First-principles data

[GW (G0W0@PBEsol)] W2MoO6 (space group P3m1): calculated smallest direct gap = 2.049 eV
[PBE0@PBE] GeSiO4 (space group I4_1md), +2.25% uniaxial deformation along [001]: calculated smallest direct gap = 5.494 eV